r2SCAN+rVV10 predicts that monoclinic Cl₆GdTm (C2) has a net magnetic moment excluding Tm 4f moments of 7 μB per formula unit and a magnetic polarization J without the 4f moments of thulium of 0.34 T.